First-principles data

## Ta5Ni4P4 (P-1), Al substituting for Ni, 1 in 8
HSE06 results
N(E) within ~0.4 eV of E$_{F}$: 0.256 states/eV per atom

## Rh$_{6}$CuNiAl$_{4}$ (I4/mmm, #139)
TM results
N(E) within ~0.4 eV of E$_{F}$: 0.584 states/eV per atom
spin polarisation in the vicinity of the Fermi level: -21.13 %
largest local spin magnetic moment μ$_{spin}$: 1.026 Bohr magnetons

## Mg$_{5}$HfAu$_{6}$ (P$\bar{1}$, #2), neutral Hf antisite on the Mg site (site 1 of 3), 24-atom cell
BEEF-vdW results
N(E) within ~0.4 eV of E$_{F}$: 0.453 states/eV per atom

## CaMgYZn (F$\bar{4}$3m, #216), substitutional Cu on the Zn site, 1 in 8
OFR2 results
N(E) within ~0.4 eV of E$_{F}$: 0.715 states/eV per atom

## LaCoPdSb$_{2}$ (Cmme, #67), substitutional Mn on the Co site, 1 in 6
r²SCAN results
remark: doubtful
N(E) within ~0.4 eV of E$_{F}$: 0.481 states/eV per atom
spin polarisation in the vicinity of the Fermi level: -2.71 %
total spin magnetic moment of the cell: 2.988 Bohr magnetons
largest local spin magnetic moment μ$_{spin}$: 3.649 Bohr magnetons

## MnFe2F8 (I-42m)
PBEsol results
remark: not the ground state
N(E) within ~0.4 eV of E$_{F}$: 0.629 states/eV per atom
spin polarisation in the vicinity of the Fermi level: -61.17 %
largest local spin magnetic moment μ$_{spin}$: 4.041 Bohr magnetons

## cubic Laves phase YbFe$_{2}$, substitutional Ni on the Fe site, 1 in 16
r²SCAN results
N(E) within ~0.4 eV of E$_{F}$: 2.273 states/eV per atom
spin polarisation in the vicinity of the Fermi level: -81.18 %
total spin magnetic moment of the cell: 36.06 Bohr magnetons
largest local spin magnetic moment μ$_{spin}$: 2.651 Bohr magnetons

## BaSbAs2 (C2/m), neutral Ba vacancy, 32-atom cell
r²SCAN results
N(E) within ~0.4 eV of E$_{F}$: 0.298 states/eV per atom

## Pd8Cu3 (C2/m)
LDA results
N(E) within ~0.4 eV of E$_{F}$: 1.261 states/eV per atom

## 2H-NbS2 (P63/mmc), Ge substituting for Nb, 1 in 8
LDA results
remark: doubtful: the cells may differ in a second way, such as a distortion that only some of them made, so their differences needn't come from the stated change
N(E) within ~0.4 eV of E$_{F}$: 0.644 states/eV per atom

## AgCuAl$_{6}$ (Fm$\bar{3}$m, #225), substitutional Mn on the Cu site, 1 in 4
PBEsol results
N(E) within ~0.4 eV of E$_{F}$: 0.403 states/eV per atom
total spin magnetic moment of the cell: 2.495 Bohr magnetons
largest local spin magnetic moment μ$_{spin}$: 2.535 Bohr magnetons

## Ni$_{2}$Se$_{3}$(0001) surface (R$\bar{3}$c, #167), 13.0 Å film
vdW-DF3-opt1 results
N(E) within ~0.4 eV of E$_{F}$: 0.616 states/eV per atom

## NbMoAs$_{3}$ (Cm, #8)
PBEsol results
N(E) within ~0.4 eV of E$_{F}$: 0.449 states/eV per atom
mixing enthalpy with respect to C2/m Mo$_{2}$As$_{3}$ and C2/m Nb$_{2}$As$_{3}$: 0.081 meV per atom

## ZrFeNi$_{4}$ (F$\bar{4}$3m, #216), substitutional Cu on the Ni site, 1 in 16
HSE06 results
N(E) within ~0.4 eV of E$_{F}$: 0.484 states/eV per atom
spin polarisation in the vicinity of the Fermi level: -25.21 %
total spin magnetic moment of the cell: 18.05 Bohr magnetons
largest local spin magnetic moment μ$_{spin}$: 3.369 Bohr magnetons

## YNi$_{3}$Si$_{3}$ (I4/mmm, #139)
LDA results
N(E) within ~0.4 eV of E$_{F}$: 0.378 states/eV per atom

## Mg$_{4}$Rh$_{3}$Ni (R$\bar{3}$m, #166)
HSE06 results
N(E) within ~0.4 eV of E$_{F}$: 0.362 states/eV per atom

## BaLaTi$_{2}$O$_{5}$ (P4/mmm, #123)
vdW-DF-cx results
N(E) within ~0.4 eV of E$_{F}$: 0.364 states/eV per atom

## La$_{2}$YIrO$_{7}$ (Ama2, #40)
PBEsol results
N(E) within ~0.4 eV of E$_{F}$: 0.383 states/eV per atom
spin polarisation in the vicinity of the Fermi level: -25.97 %
largest local spin magnetic moment μ$_{spin}$: 0.867 Bohr magnetons

## 2H-tantalum diselenide (P6$_{3}$/mmc, #194), substitutional Sb on the Se site, 25% Sb
MS0 results
N(E) within ~0.4 eV of E$_{F}$: 0.584 states/eV per atom

## Ba$_{2}$YFe$_{3}$O$_{8}$ (P4/mmm, #123), substitutional F on the O site (site 3 of 3), 6.25% F
PBEsol results
remark: not the ground state
N(E) within ~0.4 eV of E$_{F}$: 0.431 states/eV per atom
spin polarisation in the vicinity of the Fermi level: -56.48 %
total spin magnetic moment of the cell: 21.74 Bohr magnetons
largest local spin magnetic moment μ$_{spin}$: 3.194 Bohr magnetons

## Ca6AuZn5 (C2/m), Mg substituting for Zn (next to 8 Ca), 1 in 15
vdW-DF-cx results
N(E) within ~0.4 eV of E$_{F}$: 0.628 states/eV per atom

## YRhAuAg (Pmmm), Hg substituting for Au, 1 in 8
r²SCAN results
remark: doubtful
N(E) within ~0.4 eV of E$_{F}$: 0.295 states/eV per atom

## MgPtPdAg (Pmmm, #47), neutral Mg vacancy, 32-atom cell
PBEsol results
N(E) within ~0.4 eV of E$_{F}$: 0.538 states/eV per atom

## Ti2TaMoAl8 (Pmm2, No. 25), substitutional Hg impurity at the Al site (site 3 of 8), on 1 of 16 sublattice sites
r²SCAN results
N(E) within ~0.4 eV of E$_{F}$: 0.486 states/eV per atom

## BiInNi2O6 (R3), neutral O vacancy (next to 2 Ni), 40-atom cell
r²SCAN results
N(E) within ~0.4 eV of E$_{F}$: 0.164 states/eV per atom
spin polarisation in the vicinity of the Fermi level: 37.38 %
total spin magnetic moment of the cell: 10 Bohr magnetons
largest local spin magnetic moment μ$_{spin}$: 1.482 Bohr magnetons

## Co$_{4}$NiPtAl$_{6}$ (C2/m, #12)
vdW-DF2 results
N(E) within ~0.4 eV of E$_{F}$: 0.439 states/eV per atom
spin polarisation in the vicinity of the Fermi level: 21.03 %
largest local spin magnetic moment μ$_{spin}$: 0.572 Bohr magnetons

## Sr$_{2}$Ni$_{4}$Ga$_{3}$Sn (C222, #21), substitutional Al on the Ga site (4-fold site), 1 in 9
r²SCAN results
N(E) within ~0.4 eV of E$_{F}$: 0.577 states/eV per atom

## Cs$_{2}$AgPbCl$_{6}$ (I4/m, #87)
LDA results
N(E) within ~0.4 eV of E$_{F}$: 0.171 states/eV per atom

## Ba$_{5}$CaSi$_{12}$ (C2/m, #12), far pair
mBEEF results
N(E) within ~0.4 eV of E$_{F}$: 0.491 states/eV per atom

## B11 TiAg, substitutional Ni on the Ag site, 25% Ni
r²SCAN+SOC results
N(E) within ~0.4 eV of E$_{F}$: 0.585 states/eV per atom

## Ta8Zn (I4/mmm), neutral O interstitial, 27-atom cell
PBEsol results
N(E) within ~0.4 eV of E$_{F}$: 0.838 states/eV per atom

## WPt$_{9}$In$_{2}$ (P4/mmm, #123), neutral Pt antisite on the In site, 24-atom cell
HISS results
N(E) within ~0.4 eV of E$_{F}$: 0.410 states/eV per atom